LDA gives wurtzite-type ZnO with magnesium substituted on 50% of the cation sites (no applied stress, one quasirandom Zn24Mg24O48 supercell, lowest-energy route found for polarity inversion of 48 f.u., path unconstrained) (remark: not checked against measurements; its saddle is one of uniform reversal) a ferroelectric switching energy barrier of 31.6 meV per formula unit. r2SCAN+SOC + Boltzmann transport with a constant mean free path gives Ni5Ga3Sn2 in Cmcm (r2SCAN-optimized geometry with lattice parameters a < c < b) (remark: the same calculation in r2SCAN missed its lab check; so anisotropic that a polycrystal's value can lie far from the mean) an apparent carrier concentration from the magnitude of the mean Hall coefficient at 295 K of 5.42 ×10²² cm⁻³ and a Hall mobility per nm of mean free path at 295 K of 0.866 cm² V⁻¹ s⁻¹. PBEsol predicts that Al at the coincidence interface of Rh(111) with Al-terminated α-Al2O3(0001) (one solute atom per 0.75 nm², with Al2O3 strained -2.2% and -2.2% to fit a 3:1 surface-cell match at 30° rotation) (remark: the same calculation in r2SCAN missed its lab check; an idealized interface, with no sites tried inside the Al2O3; the cell's two interfaces act on each other across the thin layer) has a Δ(2γ_int) per solute atom in the Rice-Wang model, solute on the Rh fracture surface (negative = embrittling) of 0.09 eV. RPBE on rescaled rev-vdW-DF2 geometries predicts that aluminum replacing one titanium atom 2.8 Å below the C54 TiSi2(131) surface terminated by silicon and titanium (crystal axes a, b, c in order of increasing length) (remark: the same calculation in rev-vdW-DF2 missed its lab check on pure metals) has an E_f(Al_Ti) with respect to solid Al and Ti of 2.77 eV and an E_segr from a like site at 4.6 Å depth to this site (negative if exothermic) of 0.20 eV. CCSD(T)//PBE0-D3(BJ) gives the gas-phase reaction PtCl3 → PtCl2 + Cl (remark: not checked against measurements; spin-orbit coupling is treated only roughly; the program warned about an electronic state) a BDE at 298 K of 174.4 kJ mol⁻¹. RPBE//r2SCAN+rVV10 gives the reaction O-H* + SiMe3(NC4H8) → O-SiMe3* + pyrrolidine (first ligand exchange) on α-cristobalite SiO2(101) with 4.9 single silanols per nm² (1.63 nm² cell) (remark: not checked against measurements) an adsorption energy of the reactant before it reacts (negative values mean binding) of 0.07 eV, a reaction energy with both reactants and products at infinite separation of -0.65 eV and a ΔE_rxn from the separated reactants to the separated products, at the most favourable site found of -0.61 eV. LC-ωPBE-D3(BJ)/SMD//B3LYP-D4 predicts that the aqueous cleavage of the Si-N bond of Si(NH2)2-NH in the ring Si(NH2)2NH(SiH2NH)2 (a cluster model of silicon nitride) by water (model with 3 extra explicit waters, reacting associatively in pure water) (remark: this method missed its lab check; the change with temperature is unreliable; ωB97M-V's Si-N barriers are far below those from measured etch rates) has a log10 of the Eyring rate constant per bond (s⁻¹) in pure water at 80 °C of 0.3 and a log10 of the Eyring rate constant per bond (s⁻¹) in pure water at 160 °C of 1.0. harmonic transition-state theory on optB88-vdW//rev-vdW-DF2 gives the reaction MoCp2Cl2* + AlH2* → MoCp2Cl* + AlH2Cl* on Mo(110) (remark: the same calculation in rev-vdW-DF2 missed its lab check on barriers; the path may rise further; the barrier may be far too high, as the path may not begin at the reactant's lowest pose; only an estimate, as no saddle converged) a log10(kf/s⁻¹) at 200 °C, per site at unit coverages of 3.4, a log10(kf/s⁻¹) at 300 °C, per site at unit coverages of 4.9, a log10(kf/s⁻¹) at 400 °C, per site at unit coverages of 6.1 and a log10 of the reverse reaction rate per site in s⁻¹ at unit coverages and 300 °C of -20.1. HSE06 on r2SCAN geometries gives a Zn atom (bonded to 4 O; 3.89 Å from the defect) at an O vacancy holding one H (charge -1; as H on metal; the missing O was bonded to 3 In and 1 Ga; nearest metals Ga at 1.6 Å, In at 2.2 Å, In at 2.4 Å, In at 2.5 Å and Ga at 3.4 Å) in amorphous oxide with a metal composition of In:Ga:Zn = 2:1:2 (remark: such values missed their lab check; a learned potential made the glass; it may ionize in a larger cell; metals trap two of the electrons, and in HSE06 such forms are almost never as stable as charge +1; includes a lasting rearrangement of the glass) a zinc-67 quadrupolar coupling C_Q of 26.9 MHz. LAK on r2SCAN geometries predicts that an In atom (neighbours O at 2.12, 2.12, 2.14, 2.16, 2.29 and 2.36 Å; nearest metal Ga at 3.05 Å; 3.98 Å from the defect) at an O vacancy (charge +2; the missing O was bonded to 2 In and 2 Ga; nearest metals In at 2.2 Å, Ga at 2.4 Å, In at 2.5 Å, Ga at 2.6 Å and Ga at 3.4 Å) in a-In-Ga-O (cation ratio In:Ga = 3:1) (remark: such values missed their lab check, which had only other elements; a learned potential made the glass; includes a lasting rearrangement of the glass) has a ¹¹⁵In C_Q of -163 MHz and an asymmetry parameter of the nuclear quadrupole interaction of 0.88. scalar-relativistic r2SCAN gives an isolated Mg⁰–As⁰ atom pair (lowest state found, a positive value means As is the positive end of the dipole) a permanent dipole moment (PDM) at R = 0.5 Å of 0.51 D, a permanent dipole moment (PDM) at R = 0.6 Å of -1.09 D, a permanent dipole moment (PDM) at R = 0.7 Å of -0.68 D, a permanent dipole moment (PDM) at R = 0.8 Å of -0.94 D, a permanent dipole moment (PDM) at R = 0.9 Å of -1.27 D and a permanent dipole moment (PDM) at R = 1 Å of -1.55 D. r²SCAN gives V on Ni's site at the antiphase boundary on (112) in NiAl in Pm-3m (with a shift of 1/2[11-1]) a m_V at the fault-plane nearest site of 1.74 μB and a magnetic moment of the vanadium atom at a site remote from the fault plane of 2.02 μB. ωB97X-D3(BJ) predicts that gaseous Ga(dmae) (name: (2-dimethylaminoethoxo)gallium) has a ZPE correction of 3.950 eV. PBEsol ΔSCF on HSE06 geometries gives an O atom (bonded to 2 Si at 1.60 to 1.68 Å with an angle of 154°; 2.5 Å from the defect's centre; 0.3 Å into the amorphous SiO2 from the interface) at a regular Si-Si bond with added F (charge -1; 1.2 Å into the Si from the interface) in a stack of nitrogen-containing SiO2 on the (001) surface of silicon (remark: atoms' shifts narrowly missed their lab check; one small model of the interface; atoms move off their sites) a ΔBE (O 1s, same atom, with defect minus without) of -0.66 eV, an initial-state O 1s binding energy shift relative to the same atom in the defect-free structure of -0.66 eV and a contribution of final-state screening to the oxygen 1s XPS shift compared with the same atom without the defect of 0.00 eV. r2SCAN+rVV10 gives the reaction GeH4(g) → GeH3* + H* (dissociative adsorption) at the two atoms of the upper terrace's last dimer (bare Si and bare Si) on stepped silicon (001)-(2×1) surface, rebonded SB edge structure, all other surface sites capped by H (lateral cell area of 4.73 nm²) a product-state bond length of the newly formed Ge–Si bond of 2.38 Å and a product-state bond length of the newly formed H–Si bond of 1.49 Å. r2SCAN+rVV10 gives a Pca2_1 HfO2 (111) slab in vacuum (5 cation layers) (polar axis c, with 1 × (O²⁻ added on the positive face and O²⁻ taken off on the negative face) per 45 Å² cell) (remark: not checked against measurements) an average M–O_2c bond length on the positive polar face of 1.98 Å, an average q_Bader of O bound to 2 cations (P+ face) of -1.26 e, an average M–O_3c bond length on the positive polar face of 2.17 Å, an average q_Bader of O bound to 3 cations (P+ face) of -1.33 e, an average M–O_4c bond length on the positive polar face of 2.18 Å and an average q_Bader of O bound to 4 cations (P+ face) of -1.34 e. HSE06-D3(BJ)//r2SCAN+rVV10 gives the reaction Ti(hfac)* + F* + Hhfac(g) → Ti(hfac)2* + HF(g) at a top Ti atom (originally bonded to 4 O and 2 F) on fluorinated anatase TiO2(101), with 10.3 F per nm² (A = 1.16 nm² per surface cell) (remark: not checked against measurements; a state may be metastable; crowded by its periodic images) an energy of reaction for ligand uptake of 1.11 eV. LAK + Boltzmann transport with a constant mean free path gives HfCuGa in P6_3/mmc (r²SCAN geometry) (remark: the same calculation in r2SCAN missed its lab check; the lattice has imaginary phonons at 295 K in one or more functionals) an apparent carrier concentration from the magnitude of the mean Hall coefficient at 295 K of 2.89 ×10²² cm⁻³ and a Hall mobility per nm of mean free path at 295 K of 2.06 cm² V⁻¹ s⁻¹. CCSD(T)//ωB97X-D3(BJ) gives dissociative electron capture by gaseous CF3CH=CHCF3 to yield CF3CHCCF3 and H⁻ (parent molecule: (E)-1,1,1,4,4,4-hexafluoro-2-butene) (remark: not checked against measurements) a minimum energy thermochemically required for the reaction at 0 K of 4.20 eV. B2GP-PLYP-D3(BJ)//ωB97X-D3(BJ) gives the gas-phase ion-pair formation e⁻ + Ta(NtBu)(NH2)3 → Ta(NH2)3⁺ + NtBu⁻ + e⁻ (remark: not checked against measurements) a minimum energy thermochemically required for the reaction at 0 K of 11.74 eV. HSE06 predicts that chlorine substituting for oxygen in amorphous InGaZnO4 (at an O site originally bonded to Ga at 1.93 Å, Zn at 1.95 Å, Ga at 1.97 Å, Fermi level at the conduction band minimum, against ½Cl2 and ½O2) (remark: a learned potential made the glass; not checked against measurements; one site in one model; includes a lasting rearrangement of the glass) has a defect formation energy E^f[X^q] for q = -1 of 2.86 eV. LDA predicts that wurtzite ZnO with Mg on 25% of the cation sites, with the dopants confined to every second basal plane (stress-free, Zn36Mg12O48 cell, single domain) (remark: not checked against measurements) has an elastic modulus C11 of 216 GPa, an elastic modulus C12 of 131 GPa, an elastic modulus C13 of 116 GPa, an elastic modulus C33 of 214 GPa and an elastic modulus C44 of 40 GPa. LAK on r2SCAN geometries gives an O atom (bonded to 1 Ga and 2 Zn; 3.05 Å from the defect) at an O vacancy holding one H (charge -1; as H on metal; the missing O was bonded to 2 Ga and 2 Zn; nearest metals Ga at 1.3 Å, Zn at 1.8 Å, Zn at 2.1 Å, Zn at 3.2 Å and Zn at 3.4 Å) in amorphous Ga-Zn oxide (Ga:Zn = 1:1) (remark: such values missed their lab check; a learned potential made the glass; metals trap two of the electrons, and in HSE06 such forms are almost never as stable as charge +1) a ¹⁷O quadrupole coupling C_Q (eQV_zz/h) of 4.34 MHz. B3LYP-D4/C-PCM with no outer waters predicts that the aqueous species Zn(NH2OH)(H2O)5²⁺ (octahedral, singlet, ligand bound by 1 amine N, protonated at O on N; ligand, in any protonation state: hydroxylamine) (remark: a structure keeps a stray imaginary mode) has a distance from the Zn center to the coordinated amine nitrogen of 2.136 Å, a shortest zinc–water bond length of 2.132 Å and a longest Zn–OH2 bond length of 2.154 Å. scalar-relativistic LDA predicts that an isolated pair of neutral Co and Br atoms (lowest electronic state found, relative to the separate atoms) (remark: not checked against measurements) has a potential energy of interaction with the atoms 1.2 Å apart of 35.23 eV, a potential energy of interaction with the atoms 1.3 Å apart of 20.32 eV, a potential energy of interaction with the atoms 1.4 Å apart of 10.86 eV, a potential energy of interaction with the atoms 1.5 Å apart of 4.814 eV, a potential energy of interaction with the atoms 1.6 Å apart of 0.987 eV and a potential energy of interaction with the atoms 1.8 Å apart of -2.801 eV. harmonic transition-state theory on RPBE//rev-vdW-DF2 predicts that the reaction TiBr* + H* → Ti* + HBr* on Al-terminated Al3Ti(110) (remark: the program warned about an electronic state; a lower minimum lies just before the saddle; the saddle is mainly another motion than the bond's breaking) has a log10(kf/s⁻¹) at 200 °C, per site at unit coverages of -10.3, a log10(kf/s⁻¹) at 300 °C, per site at unit coverages of -6.0 and a log10(kf/s⁻¹) at 400 °C, per site at unit coverages of -3.0. r²SCAN predicts that Co substituting for Al at an intrinsic stacking fault (ISF) on (111) in Al in Fm-3m has a m_Co at the fault-plane nearest site of 0.41 μB and a magnetic moment of the cobalt atom at a site remote from the fault plane of 0.35 μB. r2SCAN+rVV10 predicts that the reaction Hf(py)* + 4 F* → Hf vacancy + HfF4(py)(g) (py = pyridine) at a top Hf atom (originally bonded to 6 F) on amorphous HfF4 (1.39 nm² cell) (remark: not checked against measurements; one site of one small amorphous model) has a desorption energy of the etching product of 3.65 eV. HSE06 ΔSCF on r2SCAN+rVV10 geometries gives a surface N atom (bonded to 2 Si, and to S of the adsorbate; 0.2 Å below the adsorbate-free surface's top heavy atom) beside reacted EtSH (split into C2H5S (on N and Si) and H (on Si)) on pristine (0001) facet of β-phase Si3N4 (θ = 0.67 nm⁻²) (remark: its lab check passed, but had no case like this; the surface is metastable, as it has a lower form; other products may be lower) a BE(N 1s) relative to E_vac of the surface prior to adsorption (single-line experimental calibration) of 404.31 eV and a N 1s BE shift from the substrate signal of 1.65 eV. harmonic transition-state theory on RPBE//rev-vdW-DF2 predicts that Al(C2H5)I2(ads) → AlI2(ads) + C2H5(ads) on Al-terminated theta-CuAl2(001) has a log10(k1/s⁻¹), forward step, T = 200 °C of 2.5, a log10(k1/s⁻¹), forward step, T = 300 °C of 4.1, a log10(k1/s⁻¹), forward step, T = 400 °C of 5.3, a log10 of the reverse reaction rate per site in s⁻¹ at unit coverages and 300 °C of 5.2 and a log10 of the reactive uptake coefficient per gas-surface collision at T = 300 °C of -4.7. r2SCAN-D4//ωB97X-D3(BJ) predicts that the gas-phase dissociative electron attachment e⁻ + TiH2Cl2 → TiH2Cl⁻ + Cl (remark: not checked against measurements) has a minimum energy thermochemically required for the reaction at 0 K of 3.12 eV. LAK on r2SCAN geometries gives a Ga atom (bonded to 5 O at 1.90 to 2.23 Å) in amorphous In-Ga oxide (In:Ga = 2:1) (defect-free, quenched sample 2) (remark: such values missed their lab check; a learned potential made the glass) a ⁷¹Ga NMR quadrupolar coupling parameter C_Q of 9.6 MHz.